Simulation summary

Calculations on Sc4GeTe3 (space group Pm-3m) (Immm order with 50% unlike pairs) with r2SCAN yield a density of 5.403 g/cc, a mean nearest-neighbour (NN) spacing of 2.901 Å and an a-axis length of 5.801 Å.

With r2SCAN, we obtain for tetragonal Hf5Mo2 (space group I4/mmm, #139) a density of 12.70 g/cc, a mean nearest-neighbour (NN) spacing of 2.942 Å, an a-axis length of 3.203 Å, a c-axis lattice parameter of 27.64 Å and an avg. 1NN shell distance (Hf site) of 3.203 Å.

With r2SCAN, we obtain for orthorhombic Au4In (space group Imma, #74) a density of 16.14 g/cc, a mean nearest-neighbour (NN) spacing of 2.833 Å and an avg. 1NN shell distance (Au site) of 2.992 Å.

Calculations on hexagonal Nb4TiC3 (space group P63/mmc, #194) with r2SCAN yield a density of 7.112 g/cc, a mean nearest-neighbour (NN) spacing of 2.302 Å, an a-axis length of 3.131 Å, a c-axis lattice parameter of 25.05 Å and a mean distance between the titanium site and the 12 closest atoms of 3.076 Å.

With HSE06, we obtain for monoclinic MgGaAlS3Se (space group Cm, #8) a density of 3.052 g/cc, a mean nearest-neighbour (NN) spacing of 2.293 Å, an a-axis length of 10.47 Å, a b-axis length of 7.811 Å, a c-axis lattice parameter of 7.878 Å and a cell angle beta (conventional cell) of 90.87 °.

With PBEsol, we obtain for triclinic Ca2CrP3 (space group P-1, #2) a density of 3.252 g/cc, a mean nearest-neighbour (NN) spacing of 2.411 Å, an a-axis length of 5.814 Å, a b-axis length of 5.964 Å, a c-axis lattice parameter of 7.474 Å and an avg. 1NN shell distance (P site) of 2.204 Å.

With PBEsol, we obtain for tetragonal Fe2Co2Al3Si (space group P4mm, #99) a density of 6.362 g/cc, a mean nearest-neighbour (NN) spacing of 2.401 Å, an a-axis length of 2.803 Å and a c-axis lattice parameter of 22.50 Å.

With r2SCAN, we obtain for Pb3GeSe4 (space group I4/mmm) a density of 7.531 g/cc, a mean nearest-neighbour (NN) spacing of 2.964 Å, an a-axis length of 6.066 Å, a c-axis lattice parameter of 12.11 Å and a mean distance between the germanium site and the 6 closest atoms of 2.975 Å.

With PBEsol, we obtain for orthorhombic Gd2Ni8GaGe (space group Immm, #71) a density of 9.393 g/cc, a mean nearest-neighbour (NN) spacing of 2.473 Å, an a-axis length of 4.970 Å, a b-axis length of 7.932 Å, a c-axis lattice parameter of 8.309 Å and a mean distance between the gallium site and the 8 closest atoms of 2.429 Å.

In experiments on CsPbI3 (P4/mbm), a = 8.827, c = 6.299 Å (β, tetragonal perovskite, high-temperature phase). Calculations on beta-CsPbI3 with r2SCAN yield a density of 4.835 g/cc, a mean nearest-neighbour (NN) spacing of 3.357 Å, an a-axis length of 8.751 Å, a c-axis lattice parameter of 6.465 Å and a shortest Pb nearest-neighbor distance of 3.197 Å.

With r2SCAN, we obtain for rhombohedral HfTi3C3Si (space group R3m, #160) a density of 6.528 g/cc, a mean nearest-neighbour (NN) spacing of 2.216 Å, an a-axis length of 3.141 Å, a c-axis lattice parameter of 34.49 Å and an avg. 1NN shell distance (Ti site) of 2.157 Å.

With HSE06+D3, we obtain for monoclinic C7H5P (space group Pc, #7) a density of 1.228 g/cc, a mean nearest-neighbour (NN) spacing of 1.164 Å, an a-axis length of 4.036 Å, a b-axis length of 5.795 Å, a c-axis lattice parameter of 13.96 Å and a cell angle beta (conventional cell) of 95.83 °.

Calculations on rhombohedral InGa6Sb7 (space group R3m, #160) with r2SCAN yield a density of 5.519 g/cc, a mean nearest-neighbour (NN) spacing of 2.665 Å, an a-axis length of 4.383 Å, a c-axis lattice parameter of 75.16 Å and a mean distance between the antimony site and the 4 closest atoms of 2.685 Å.

With r2SCAN, we obtain for MgHg6Te7 (space group R3m) a density of 7.123 g/cc, a mean nearest-neighbour (NN) spacing of 2.837 Å, an a-axis length of 4.647 Å, a c-axis lattice parameter of 79.33 Å and a mean distance between the mercury site and the 4 closest atoms of 2.847 Å.

Calculations on cubic Sr2HfFeO6 (space group Fm-3m, #225) with PBEsol yield a density of 7.045 g/cc, a mean nearest-neighbour (NN) spacing of 2.065 Å, an a-axis length of 7.812 Å and a mean distance between the strontium site and the 12 closest atoms of 2.763 Å.

With r2SCAN, we obtain for rhombohedral Ba4AgAu2Bi (space group R3m, #160) (R3m ordering, 25% unlike pairs) a density of 7.458 g/cc, a mean nearest-neighbour (NN) spacing of 3.436 Å, an a-axis length of 5.729 Å and a c-axis lattice parameter of 59.23 Å.

Calculations on rhombohedral Mn2Pd4InPb (space group R-3m, #166) with r2SCAN yield a density of 10.64 g/cc, a mean nearest-neighbour (NN) spacing of 2.737 Å, an a-axis length of 4.545 Å, a c-axis lattice parameter of 22.46 Å and a mean distance between the lead site and the 8 closest atoms of 2.823 Å.

Calculations on CaIrCoSi2 (space group C2) with r2SCAN yield a density of 7.293 g/cc, a mean nearest-neighbour (NN) spacing of 2.446 Å, an a-axis length of 5.655 Å, a b-axis length of 16.89 Å, a c-axis lattice parameter of 5.715 Å and a cell angle beta (conventional cell) of 119.6 °.

Calculations on orthorhombic Sc2Hf6AsP3 (space group Amm2, #38) with r2SCAN yield a density of 10.02 g/cc, a mean nearest-neighbour (NN) spacing of 2.715 Å, an a-axis length of 5.469 Å, a b-axis length of 5.468 Å, a c-axis lattice parameter of 14.73 Å and an avg. 1NN shell distance (Hf site) of 2.908 Å.

Calculations on cubic Tl2RbAsF6 (space group Fm-3m, #225) with HSE06 yield a density of 5.507 g/cc, a mean nearest-neighbour (NN) spacing of 2.361 Å, an a-axis length of 9.375 Å and a mean distance between the thallium site and the 12 closest atoms of 3.328 Å.

Measurements on CO2 (solid, Pa-3) find a density of 1.53 g/cm³. With HSE06+D3, we obtain for CO2-III (space group Cmce) a density of 1.607 g/cc, a mean nearest-neighbour (NN) spacing of 1.162 Å, a c-axis lattice parameter of 6.561 Å and an avg. 1NN shell distance (O site) of 1.162 Å.

With rVV10, we obtain for triclinic C30H20OTe (space group P-1, #2) a density of 1.657 g/cc, a mean nearest-neighbour (NN) spacing of 1.180 Å, an a-axis length of 8.734 Å and an avg. 1NN shell distance (Te site) of 1.859 Å.

With r2SCAN, we obtain for antifluorite Be2Si a density of 2.075 g/cc, a mean nearest-neighbour (NN) spacing of 2.288 Å, an a-axis length of 5.285 Å and a mean distance between the beryllium site and the 4 closest atoms of 2.288 Å.

Calculations on cubic Cs2RbInF6 (space group Fm-3m, #225) with HSE06 yield a density of 4.431 g/cc, a mean nearest-neighbour (NN) spacing of 2.404 Å, an a-axis length of 9.545 Å and a mean distance between the indium site and the 6 closest atoms of 2.081 Å.